With rev-vdW-DF2, we obtain for Ti(CH3)Cp2 adsorbed on Si-terminated C54-TiSi2(111) (remark: some starts fell apart, so it may be short-lived) a shortest adsorbate-to-substrate Ti–Si bond distance of 2.73 angstrom, a largest Ti-C bond length inside the adsorbate of 2.41 angstrom and a longest C-C bond length in the adsorbate of 1.43 angstrom.